Calculated properties

optB88-vdW//r2SCAN+rVV10 run on SiOCH model surface of methylated a-SiO2 (2.8 Si-CH3/nm², 1.4 OH/nm²), reaction C-H* + RuO4 → C-(RuO4·H)* at a full inhibitor layer of (dimethylamino)dimethyl(octyl)silane (bound by SiMe2(nOct)(NMe2) + H* → SiC10H23* + C2H7N; 0.7 per nm²), A = 1.45 nm² per cell (remark: not checked against measurements; one patch of a glass that a learned potential made; the slab may have a lower form) finished: reaction energy from the separated reactants to the adsorbed products = -0.81 eV
r2SCAN-D4/SMD//B3LYP-D4 with 12 explicit outer waters run on loss of H⁺ and H2O from [Cu(NH3)2(H2O)4]²⁺ to give [Cu(NH3)2(OH)(H2O)2]⁺ in aqueous solution (remark: the same calculation in ωB97M-V/SMD missed its lab check; the method's mean absolute error on like measurements is 2.6 log units) finished: pKa (25 °C) = 4.6
RPBE//rev-vdW-DF2 run on the reaction N(CH3)2* + NH3* → HN(CH3)2* + NH2* on Mo(321) finished: activation energy relative to the separately adsorbed reactants = 0.99 eV
r2SCAN meta-GGA run on single N-for-O substitution in an amorphous InGaZnO4 model obtained by cooling at 3 K ps⁻¹, EF at CBM, vs. ½N2 and ½O2, original O-site coordination: 1 Ga (1.85 Å) + 3 Zn (2.03, 2.07, 2.09 Å) (remark: a learned potential made the glass; not checked against measurements, and a related check on crystals missed; one site in one model) finished: E_form, charge state +1 = 5.15 eV, E_form, charge state -1 = 3.80 eV
RPBE//rev-vdW-DF2 run on Ru(acac)3* decomposition to Ru(CH3C(O)CHC(CH2)O)(acac)2* and H* over Ru(0001), acac: acetylacetonate (remark: an adsorbed state has a lower form, perhaps behind a barrier; the reactant is unbound in this method, so this means little) finished: activation energy from the adsorbed reactant = 0.24 eV
r2SCAN+rVV10 run on β-Si3N4(0001) with 6.0 NH2 and 6.0 NH per nm², N atom (in C2H7NSi; bonded to 2 C and Si) of the adsorbed product of the step N-H* + N-SiH(NMe2)2* → (N)2SiH(NMe2)* + HNMe2 (earlier: SiH(NMe2)3 binds at N-H and loses NMe2 as HNMe2), coverage 0.67 per nm² (remark: the product may have lower forms) finished: interatomic distance between bonded N and C atoms = 1.45 Å, interatomic distance between bonded N and Si atoms = 1.73 Å, z coordinate relative to the highest non-hydrogen atom of the slab without adsorbate = 1.6 Å
rev-vdW-DF2//r2SCAN+rVV10 run on amorphous HfO2 with 6.7 OH per nm², tetrakis(dimethylamido)titanium adsorbed, 1.19 nm² cell (remark: not checked against measurements; includes a rearrangement of the surface; one patch of a glass that a learned potential made) finished: adsorption energy of the intact molecule, negative when bound = -1.39 eV
ωB97M-V//ωB97X-D3(BJ) run on gaseous CoClBr, name: bromochlorocobalt finished: cation relaxation energy (E_relaxed − E_neutral geometry) = -0.04 eV, E(anion//anion) − E(anion//neutral) = -0.06 eV